Calculated properties

Q: What does r2SCAN meta-GGA give for Al4Fe8U [I4/mmm, #139]?
A: The unscreened plasma frequency is 3.19 eV, the RMS Fermi velocity is 3.07 ×10⁵ m/s, the λ × ρ_0 is 18.1 ×10⁻¹⁶ Ω m², the minimum plasma frequency is 3.06 eV, the highest plasma frequency ω_p in any direction is 3.25 eV and the best-axis ρλ is 16.1 ×10⁻¹⁶ Ω m².

Q: What does r2SCAN meta-GGA give for Al2PtLaGe [I4mm, #107]?
A: The unscreened plasma frequency is 3.77 eV, the RMS Fermi velocity is 6.60 ×10⁵ m/s, the λ × ρ_0 is 23.8 ×10⁻¹⁶ Ω m², the minimum plasma frequency is 3.54 eV, the highest plasma frequency ω_p in any direction is 3.88 eV and the best-axis ρλ is 23.6 ×10⁻¹⁶ Ω m².

Task: estimate the r2SCAN meta-GGA result for In4Ag8Ca [I4/mmm, #139].
Answer: unscreened plasma frequency 5.36 eV, RMS Fermi velocity 8.93 ×10⁵ m/s, λ × ρ_0 16.4 ×10⁻¹⁶ Ω m², minimum plasma frequency 4.92 eV, highest plasma frequency ω_p in any direction 6.15 eV and best-axis ρλ 12.6 ×10⁻¹⁶ Ω m²

Q: What does r2SCAN meta-GGA give for TiMn6Si6 [P6/mmm]?
A: The unscreened plasma frequency is 1.69 eV, the RMS Fermi velocity is 2.19 ×10⁵ m/s, the λ × ρ_0 is 40.6 ×10⁻¹⁶ Ω m², the minimum plasma frequency is 1.67 eV, the highest plasma frequency ω_p in any direction is 1.72 eV and the best-axis ρλ is 39.5 ×10⁻¹⁶ Ω m².

Task: estimate the r2SCAN meta-GGA result for Y5Rh2Au [I4/mcm].
Answer: unscreened plasma frequency 2.11 eV, RMS Fermi velocity 2.68 ×10⁵ m/s, λ × ρ_0 31.5 ×10⁻¹⁶ Ω m², minimum plasma frequency 1.98 eV, highest plasma frequency ω_p in any direction 2.17 eV and best-axis ρλ 30.2 ×10⁻¹⁶ Ω m²

Task: estimate the r2SCAN meta-GGA result for Ag3AuSe3 [P-1].
Answer: unscreened plasma frequency 2.11 eV, RMS Fermi velocity 2.95 ×10⁵ m/s, λ × ρ_0 35.6 ×10⁻¹⁶ Ω m², minimum plasma frequency 0.95 eV, highest plasma frequency ω_p in any direction 3.25 eV and best-axis ρλ 16.1 ×10⁻¹⁶ Ω m²

Q: What does r2SCAN meta-GGA give for Fe3V2Si [P63/mmc, #194]?
A: The unscreened plasma frequency is 2.29 eV, the RMS Fermi velocity is 1.57 ×10⁵ m/s, the λ × ρ_0 is 15.8 ×10⁻¹⁶ Ω m², the minimum plasma frequency is 1.87 eV, the highest plasma frequency ω_p in any direction is 2.95 eV and the best-axis ρλ is 9.70 ×10⁻¹⁶ Ω m².

Task: estimate the r2SCAN meta-GGA result for Au6La2Ge3 [P-62m, #189].
Answer: unscreened plasma frequency 3.44 eV, RMS Fermi velocity 4.87 ×10⁵ m/s, λ × ρ_0 21.3 ×10⁻¹⁶ Ω m², minimum plasma frequency 2.83 eV, highest plasma frequency ω_p in any direction 4.41 eV and best-axis ρλ 14.2 ×10⁻¹⁶ Ω m²

Task: estimate the r2SCAN meta-GGA result for FeV12Si3 [Pmmm, #47].
Answer: unscreened plasma frequency 2.33 eV, RMS Fermi velocity 1.74 ×10⁵ m/s, λ × ρ_0 17.3 ×10⁻¹⁶ Ω m², minimum plasma frequency 2.30 eV, highest plasma frequency ω_p in any direction 2.40 eV and best-axis ρλ 16.2 ×10⁻¹⁶ Ω m²

Task: estimate the r2SCAN meta-GGA result for GdMgNi4 [F-43m].
Answer: unscreened plasma frequency 3.50 eV, RMS Fermi velocity 3.70 ×10⁵ m/s, λ × ρ_0 15.6 ×10⁻¹⁶ Ω m² and current spin polarisation P 27 %

Q: What does r2SCAN meta-GGA give for Zr6Sb2N [C2/m]?
A: The unscreened plasma frequency is 2.78 eV, the RMS Fermi velocity is 3.40 ×10⁵ m/s, the λ × ρ_0 is 22.5 ×10⁻¹⁶ Ω m², the minimum plasma frequency is 1.89 eV, the highest plasma frequency ω_p in any direction is 3.70 eV and the best-axis ρλ is 13.1 ×10⁻¹⁶ Ω m².

Task: estimate the r2SCAN+rVV10 result for Y6As2Te3Se [C2/m, #12].
Answer: unscreened plasma frequency 3.37 eV, RMS Fermi velocity 5.65 ×10⁵ m/s, λ × ρ_0 25.6 ×10⁻¹⁶ Ω m², minimum plasma frequency 2.64 eV, highest plasma frequency ω_p in any direction 3.76 eV and best-axis ρλ 21.1 ×10⁻¹⁶ Ω m²